{"compound": "ZnMn2GeO6", "space_group": "R3", "method": "r2SCAN+U", "elastic stiffness constant C11 [GPa]": 339, "elastic stiffness constant C12 [GPa]": 151, "elastic stiffness constant C13 [GPa]": 104, "elastic stiffness constant C33 [GPa]": 247, "elastic stiffness constant C44 [GPa]": 44.8, "elastic stiffness constant C14 [GPa]": 16.5}
{"compound": "NiRuZnZr", "space_group": "Pmmm", "method": "r²SCAN", "elastic stiffness constant C11 [GPa]": 251, "elastic stiffness constant C12 [GPa]": 163, "elastic stiffness constant C13 [GPa]": 139, "elastic stiffness constant C22 [GPa]": 243, "elastic stiffness constant C23 [GPa]": 125, "elastic stiffness constant C33 [GPa]": 246}
{"compound": "MgP2Rh5Sc", "space_group": "P4/mmm", "method": "r²SCAN", "elastic stiffness constant C11 [GPa]": 291, "elastic stiffness constant C12 [GPa]": 105, "elastic stiffness constant C13 [GPa]": 144, "elastic stiffness constant C33 [GPa]": 262, "elastic stiffness constant C44 [GPa]": 94.2, "elastic stiffness constant C66 [GPa]": 89.9}
{"compound": "Ge2Mo", "space_group": "P6222", "method": "r²SCAN", "elastic stiffness constant C11 [GPa]": 320, "elastic stiffness constant C12 [GPa]": 69.1, "elastic stiffness constant C13 [GPa]": 115, "elastic stiffness constant C33 [GPa]": 371, "elastic stiffness constant C44 [GPa]": 113}
{"compound": "CaNb3O6", "space_group": "Immm", "method": "r²SCAN", "elastic stiffness constant C44 [GPa]": 113, "elastic stiffness constant C55 [GPa]": 68.5, "elastic stiffness constant C66 [GPa]": 93.2}
{"compound": "As8Ni3Rh", "space_group": "P2/m", "method": "r²SCAN", "elastic stiffness constant C44 [GPa]": 56.9, "elastic stiffness constant C55 [GPa]": 101, "elastic stiffness constant C66 [GPa]": 98.2, "elastic stiffness constant C15 [GPa]": -3.6, "elastic stiffness constant C25 [GPa]": -1.6, "elastic stiffness constant C35 [GPa]": 3.2}
{"compound": "NbMnPt6", "space_group": "P4/mmm", "method": "r²SCAN", "elastic stiffness constant C11 [GPa]": 344, "elastic stiffness constant C12 [GPa]": 192, "elastic stiffness constant C13 [GPa]": 199, "elastic stiffness constant C33 [GPa]": 336, "elastic stiffness constant C44 [GPa]": 128, "elastic stiffness constant C66 [GPa]": 121}
{"compound": "Ca2Mg3Si4", "space_group": "C2/m", "method": "r²SCAN", "elastic stiffness constant C11 [GPa]": 99.5, "elastic stiffness constant C12 [GPa]": 33.5, "elastic stiffness constant C13 [GPa]": 37.6, "elastic stiffness constant C22 [GPa]": 112, "elastic stiffness constant C23 [GPa]": 25.4, "elastic stiffness constant C33 [GPa]": 117}
{"compound": "Ga5Rh", "space_group": "I4/mcm", "method": "r²SCAN", "elastic stiffness constant C11 [GPa]": 138, "elastic stiffness constant C12 [GPa]": 45.1, "elastic stiffness constant C13 [GPa]": 80.6, "elastic stiffness constant C33 [GPa]": 232, "elastic stiffness constant C44 [GPa]": 18.5, "elastic stiffness constant C66 [GPa]": 41.6}
{"compound": "CaIrLa2O6", "space_group": "P21/c", "method": "r²SCAN", "elastic stiffness constant C44 [GPa]": 58.1, "elastic stiffness constant C55 [GPa]": 36.4, "elastic stiffness constant C66 [GPa]": 82.1, "elastic stiffness constant C15 [GPa]": -1.4, "elastic stiffness constant C25 [GPa]": 6.0, "elastic stiffness constant C35 [GPa]": -3.4}
{"compound": "Ag3NbS4", "space_group": "Pmn21", "method": "r²SCAN", "elastic stiffness constant C11 [GPa]": 58.7, "elastic stiffness constant C12 [GPa]": 43.0, "elastic stiffness constant C13 [GPa]": 49.3, "elastic stiffness constant C22 [GPa]": 60.1, "elastic stiffness constant C23 [GPa]": 50.6, "elastic stiffness constant C33 [GPa]": 91.1}
{"compound": "BaO8Ru2", "space_group": "C2/m", "method": "r²SCAN", "elastic stiffness constant C44 [GPa]": 8.7, "elastic stiffness constant C55 [GPa]": 16.7, "elastic stiffness constant C66 [GPa]": 4.7, "elastic stiffness constant C15 [GPa]": -5.2, "elastic stiffness constant C25 [GPa]": 1.4, "elastic stiffness constant C35 [GPa]": 7.4}
{"compound": "Fe2RuTi3", "space_group": "P4/mmm", "method": "r²SCAN", "elastic stiffness constant C11 [GPa]": 314, "elastic stiffness constant C12 [GPa]": 77.5, "elastic stiffness constant C13 [GPa]": 72.6, "elastic stiffness constant C33 [GPa]": 380, "elastic stiffness constant C44 [GPa]": 80.3, "elastic stiffness constant C66 [GPa]": 87.3}
{"compound": "Cs2KV3F12", "space_group": "P-1", "method": "r2SCAN+U", "elastic stiffness constant C11 [GPa]": 45.7, "elastic stiffness constant C12 [GPa]": 16.4, "elastic stiffness constant C13 [GPa]": 15.0, "elastic stiffness constant C22 [GPa]": 64.2, "elastic stiffness constant C23 [GPa]": 34.4, "elastic stiffness constant C33 [GPa]": 72.6}
{"compound": "Co4ScTi", "space_group": "F-43m", "method": "r²SCAN", "elastic stiffness constant C11 [GPa]": 192, "elastic stiffness constant C12 [GPa]": 138, "elastic stiffness constant C44 [GPa]": 90.0}
{"compound": "CeIrO6Sr2", "space_group": "P21/c", "method": "r²SCAN", "elastic stiffness constant C46 [GPa]": 2.3}
{"compound": "La3Ag2Au", "space_group": "Cmmm", "method": "r²SCAN", "elastic stiffness constant C44 [GPa]": 20.1, "elastic stiffness constant C55 [GPa]": 21.8, "elastic stiffness constant C66 [GPa]": 13.3}
{"compound": "Gd2S3-type O3Sc2", "space_group": "Pnma", "method": "r²SCAN", "elastic stiffness constant C44 [GPa]": 68.8, "elastic stiffness constant C55 [GPa]": 101, "elastic stiffness constant C66 [GPa]": 75.0}
{"compound": "HgC12N6H8Cl2", "space_group": "P-1", "method": "r2SCAN+rVV10", "elastic stiffness constant C44 [GPa]": 8.1, "elastic stiffness constant C55 [GPa]": 11.3, "elastic stiffness constant C66 [GPa]": 5.9, "elastic stiffness constant C14 [GPa]": -0.2, "elastic stiffness constant C15 [GPa]": -11.7, "elastic stiffness constant C16 [GPa]": 4.9}
{"compound": "Ag2F4Sr", "space_group": "C2/m", "method": "r²SCAN", "elastic stiffness constant C11 [GPa]": 13.4, "elastic stiffness constant C12 [GPa]": 10.7, "elastic stiffness constant C13 [GPa]": 16.0, "elastic stiffness constant C22 [GPa]": 63.2, "elastic stiffness constant C23 [GPa]": 33.5, "elastic stiffness constant C33 [GPa]": 48.0}
{"compound": "double perovskite Ba2NbO6Sc", "method": "r²SCAN", "elastic stiffness constant C11 [GPa]": 296, "elastic stiffness constant C12 [GPa]": 92.5, "elastic stiffness constant C44 [GPa]": 99.9}
{"compound": "Cu3P8Zr4", "space_group": "P-4m2", "method": "r²SCAN", "elastic stiffness constant C11 [GPa]": 248, "elastic stiffness constant C12 [GPa]": 77.9, "elastic stiffness constant C13 [GPa]": 94.6, "elastic stiffness constant C33 [GPa]": 201, "elastic stiffness constant C44 [GPa]": 75.5, "elastic stiffness constant C66 [GPa]": 80.6}
{"compound": "MgO8V4", "space_group": "C2", "method": "r2SCAN+U", "elastic stiffness constant C11 [GPa]": 216, "elastic stiffness constant C12 [GPa]": 114, "elastic stiffness constant C13 [GPa]": 102, "elastic stiffness constant C22 [GPa]": 168, "elastic stiffness constant C23 [GPa]": 93.6, "elastic stiffness constant C33 [GPa]": 201}
{"compound": "Sc6AgTe2", "space_group": "Pnma", "method": "r²SCAN", "elastic stiffness constant C11 [GPa]": 124, "elastic stiffness constant C12 [GPa]": 56.2, "elastic stiffness constant C13 [GPa]": 43.0, "elastic stiffness constant C22 [GPa]": 104, "elastic stiffness constant C23 [GPa]": 46.3, "elastic stiffness constant C33 [GPa]": 125}